Simulation summary

According to r2SCAN, tetragonal FePd6Au (P4/mmm) has an abs(m_spin) on Fe (SOC) of 3.56 μ_B and a total spin magnetization with SOC of 5.19 μB per formula unit.

According to r2SCAN, NiRuPt6 (C2/m) has an abs(m_spin) on Ni (SOC) of 1.02 μ_B, an abs(m_spin) on Ru (SOC) of 1.39 μ_B, an abs(m_spin) on Pt (SOC) of 0.24 μ_B and a total spin magnetization with SOC of 3.75 μB per formula unit.

At the r2SCAN level, tetragonal Mn3Pt12Si (P4/mmm) shows an abs(m_spin) on Mn (SOC) of 4.07 μ_B and a total spin magnetization with SOC of 13.84 μB per formula unit.

According to r2SCAN+rVV10, monoclinic YPu2I6 (C2/m) has an abs(m_spin) on Y (SOC) of 0.18 μ_B, an abs(m_spin) on Pu (SOC) of 5.30 μ_B and a total spin magnetization with SOC of 12.57 μB per formula unit.

According to r2SCAN, VW4Cr5 (P4/mmm) has an abs(m_spin) on V (SOC) of 1.10 μ_B and a total spin magnetization with SOC of 0.98 μB per formula unit.

According to r2SCAN, trigonal Rb3PuV2O8 (P-3m1) has an abs(m_spin) on Pu (SOC) of 4.12 μ_B and a total spin magnetization with SOC of 4.85 μB per formula unit.

According to r2SCAN, triclinic Rb2LaHgF8 (P-1) has an abs(m_spin) on Hg (SOC) of 0.32 μ_B and a total spin magnetization with SOC of 0.97 μB per formula unit.

At the r2SCAN level, FeTh2Se5 (C2/c) shows an abs(m_spin) on Fe (SOC) of 3.40 μ_B.

At the r2SCAN+U level, Cs2BaNpF8 (I-4m2) shows an abs(m_spin) on Np (SOC) of 2.54 μ_B and a total spin magnetization with SOC of 2.88 μB per formula unit.

At the r2SCAN level, Th2Fe2Sn2C (C2/m) shows an abs(m_spin) on Fe (SOC) of 2.12 μ_B.

At the r2SCAN level, monoclinic GdTa4O12 (Pm) shows an abs(m_spin) on Gd (SOC) of 6.84 μ_B and a total spin magnetization with SOC of 7.97 μB per formula unit.

At the r2SCAN level, tetragonal TiFeIrZn (I-4m2) shows an abs(m_spin) on Fe (SOC) of 2.74 μ_B.

At the r2SCAN level, Y4Sn2Ge (C2/m) shows an abs(m_spin) on Y (SOC) of 0.15 μ_B and a total spin magnetization with SOC of 1.73 μB per formula unit.

At the r2SCAN+U level, monoclinic SrBi4Fe4TiO15 (Cm) shows an abs(m_spin) on Fe (SOC) of 3.77 μ_B.

At the r2SCAN+rVV10 level, triclinic C3H8Cl5N2NaO2Os (P-1) shows an abs(m_spin) on Os (SOC) of 0.89 μ_B.

At the r2SCAN+U level, trigonal Rb3Pb2NiF9 (P-3m1) shows an abs(m_spin) on Ni (SOC) of 1.74 μ_B.